| formula | system | theory | remark | result |
|---|---|---|---|---|
| gas-phase dissociation HfCl(OMe)3⁺ → HfCl(OMe)2⁺ + OCH3 | - | ωB97M-V//ωB97X-D3(BJ) | not checked against measurements | dissociation energy at 0 K 2.07 eV |
| reaction Al(CH3CH(CH2)CH3)3* → Al(CH3CH(CH2)CH3)2* + CH3CH(CH2)CH3* on Al/Ni-terminated NiAl(110) precovered with 3.0 (Cp) per nm² | supercell area of 1.64 nm² | harmonic transition-state theory on r2SCAN+rVV10//rev-vdW-DF2 | the same calculation in rev-vdW-DF2 missed its lab check on clean surfaces' barriers; the barrier may be too high, as the path starts above the reactants' lowest state; the saddle has no imaginary mode on a rigid slab; may be too fast, as any rise to the separated fragments isn't counted | log10(reaction probability per collision from the gas) at 300 °C, site blocking by the layer ignored -14.9 |
| gas-phase ion-pair formation e⁻ + Te(NH2)(NEtMe) → Te(NEtMe)⁺ + NH2⁻ + e⁻ | - | r2SCAN-D4//ωB97X-D3(BJ) | not checked against measurements; a ground state's spin is unsure | thermodynamic energy threshold E_thr at 0 K 8.78 eV |
| carbon at the coincidence-lattice interface between the (111) face of Cu and the (0001) face of Ti | 1 solute per 0.66 nm², 4:3 surface unit cell match, twist angle 30°, Ti strain -0.6% and -0.6% | r2SCAN | not checked against measurements; an idealized interface, with no sites tried inside the Ti; a lower, rearranged form isn't counted; the conductor would break within itself first | free-surface segregation energy from an interstitial site in bulk Cu (negative if bound) (solute on the Ti fracture surface) -3.03 eV |
| CH3C(C)C(CH)O(a) → CH3C(C)CO(a) + CH(a) on the ruthenium (0001) surface | - | rev-vdW-DF2 | this method missed its lab check | forward activation barrier from the adsorbed reactant 0.42 eV |
| atomic Cl adsorbed on bare Ni(100) | coverage 1.04 per nm² | vdW-DF2 | the same calculation in r2SCAN+rVV10 missed its lab check | adsorption energy (negative if bound) -3.28 eV; E_ad referenced to 0.5 Cl2 -2.14 eV |
| gas-phase reaction HfF3Cl → HfF2Cl + F | - | PBE0-D3(BJ) | not checked against measurements | BDE at 298 K 647.8 kJ mol⁻¹; reaction entropy change at 298 K, 1 bar 146 J/(mol K) |
| PtO2 adsorbed on Pt(111) | - | detailed balance with unit sticking on RPBE//rev-vdW-DF2 | the same calculation in rev-vdW-DF2 missed its lab check on binding energies | log10(k_d/s⁻¹) for desorption at 200 °C -1.0; log10(k_d/s⁻¹) for desorption at 300 °C 2.1; log10(k_d/s⁻¹) for desorption at 400 °C 4.3 |
| one Fe atom on a free-standing 1H-MoTe2 sheet with an O impurity on one Te site of the upper surface | as adsorbed, incident from above | r2SCAN+rVV10 | this method missed its lab check | z − z_mid, with z_mid the mid-plane of the sheet 2.64 Å |
| AlN (aluminum nitride) | Al antisite on the N site, lowest formation energy configuration for each q | HSE06 | not checked against measurements | (0/1-) defect level above the top of the valence band 4.05 eV; pressure coefficient of ε(0/-1) − E_V 12 meV/GPa; pressure derivative of the (0/-1) level depth below the conduction-band minimum 31 meV/GPa |
| a-SiO2 with an OH site density of 4.1 sites/nm² | reaction O-H* + AlMe2(OiPr) → O-AlMe2* + iPrOH (AlMe2(OiPr) = isopropoxodimethylaluminium) at a full inhibitor layer of bis(dimethylamino)dimethylsilane (bound by SiMe2(NMe2)2 + H* → SiC4H12N* + C2H7N; 2.1 per nm²), supercell area 1.45 nm², p_gas = 10 Pa | transition-state theory on r2SCAN+rVV10 | not checked against measurements; from a constrained structure, not a true saddle; one patch of a glass that a learned potential made; the slab has a lower form; the top may be a constrained point on the way into the layer; with estimated vibrations | log10(r_net / s⁻¹) per site at 150 °C, competing reactions neglected 3.9; log10(r_net / s⁻¹) per site at 250 °C, competing reactions neglected 2.8; log10(r_net / s⁻¹) per site at 350 °C, competing reactions neglected 1.8 |
| polar orthorhombic (Pca21) HfO2 with Sr on 3.12% of the cation sites and compensating vacancies on 1.56% of the O sites | (001) film at -2% biaxial strain, one quasi-random Hf31SrO63 cell, uniform polarization reversal through the tetragonal structure | r2SCAN+rVV10 | the tetragonal structure is distorted | volume per cation at the transition state 32.48 Å3; computed bandgap (at the transition state) 4.67 eV |